Simulation summary

Formula  Symmetry  Theory  Remark  ΔEf [eV per atom]  experiment
MgCd₄Zn₃S₈  P3m1, #156  HSE06  -  -0.89  -
Hf2Sn3S10  C2/m  MS-PBEl  doubtful: it includes the strain energy of another functional's geometry  -0.78  -
Sr₂MnZnO₂SeS  P3m1, #156  HSE06  -  -2.00  -
ZnWSe₄  P2/c, #13  PBEsol  -  -0.19  -
CaCuBi  F-43m  HSE06  doubtful: it includes the strain energy of another functional's geometry  -0.58  -
MnRu₅Si₄  P4/mmm, #123  PET-OMat-S (machine-learned potential)  not the ground state  -0.53  -
CrCoGe  P6₃/mmc, #194  LDA  doubtful: it includes the strain energy of another functional's geometry  -0.11  -
InB₂N₂As  Fmm2, #42  LDA  doubtful: it includes the strain energy of another functional's geometry  -0.32  -
ordered Zn₀.₅Mg₀.₅Se  P1, #1  r2SCAN  -  -1.14  -
SrCr7O12  Im-3  PBEsol  -  -2.03  -
Ca₄Ir₄Ga₂SiGe  I4mm, #107  HSE06  -  -0.76  -
V2ReS3Se3  Cm  SOGGA  doubtful: it includes the strain energy of another functional's geometry  -0.78  -
MnS₂  Fmm2, #42  r2SCAN-L  doubtful: it includes the strain energy of another functional's geometry  -0.55  MnS2 (Pa-3): formation enthalpy = -225.71 kJ/mol (298 K)
Ni5Au2Sb  I4/mmm  LDA  doubtful: it includes the strain energy of another functional's geometry  -0.06  -
Ti₇Co  Pm3̄, #200  PBEsol  -  0.02  -
IrCo₅  P6̄2m, #189  LDA  doubtful: it includes the strain energy of another functional's geometry  0.04  -
Nb3Co2Cu  P4/mmm  RPA@r2SCAN  -  0.04  -
Cu5Pt7  P3m1  PET-OMat-S (machine-learned potential)  -  -0.05  -
PdPt₂SbTe  P2₁/m, #11  PET-OMat-S (machine-learned potential)  -  -0.28  -
BaPdPO6  P312  PBEsol  -  -1.70  -
AlInSi₂Te₆  P312, #149  MACE-MPA-0+D3(BJ) (machine-learned potential)  -  -0.23  -
Al₃B₃Sb₄As₂  P3m1, #156  r2SCAN+rVV10  doubtful: it includes the strain energy of another functional's geometry  0.17  -
K₂MgCl₂Br₂  I4/mmm, #139  SCAN  -  -2.12  -
AgBiTe₂  P4/mmm, #123  LDA  -  -0.01  -